[r2SCAN] Sn-doped BP (F-43m, 6.25% of B sites substituted, 2.7×10²¹ cm⁻³), neutral dopants in a periodic supercell, undoped r2SCAN lattice parameters, without SOC (remark: the same calculation in HSE06 missed its lab check): calculated change in the band gap (undoped host with as many electrons in jellium) = -0.020 eV, optical effective mass (undoped host with as many electrons in jellium) = 0.443 m_e, unscreened plasma energy (undoped host with as many electrons in jellium) = 2.89 eV
[TASK on r²SCAN geometries] InAs (F-43m) with Hg on 3.12% of the In sites (5.6×10²⁰ cm⁻³), periodic array of neutral dopants, at the undoped r2SCAN+rVV10 lattice, no spin-orbit coupling (remark: the same calculation in HSE06 missed its lab check): calculated change in the band gap (undoped host with as many holes in jellium) = 0.012 eV, rise of the absorption edge (undoped host with as many holes in jellium) = 0.376 eV, optical effective mass (undoped host with as many holes in jellium) = 0.462 m_e, unscreened plasma energy (undoped host with as many holes in jellium) = 1.29 eV
[TASK on r²SCAN geometries] Ga-site-doped GaSb (F-43m) with 5.5×10²⁰ Cd atoms per cm³ (3.12% of that sublattice), without spin-orbit coupling, r2SCAN+rVV10 cell size and shape kept as before doping, periodically spaced neutral dopants (remark: the same calculation in HSE06 missed its lab check): calculated change in the band gap (undoped host with as many holes in jellium) = 0.001 eV, rise of the absorption edge (undoped host with as many holes in jellium) = 0.505 eV, optical effective mass (undoped host with as many holes in jellium) = 0.307 m_e, unscreened plasma energy (undoped host with as many holes in jellium) = 1.57 eV